DFT results

At the hybrid DFT (HSE06) level, VNb₃Se₈ (P3m1, No. 156) shows a net magnetization of 0.33 Bohr magnetons per atom.